Formula	Symmetry	Theory	Static dielectric constant κ
SnCaLi2GeTe4	#8	r2SCANh	56.1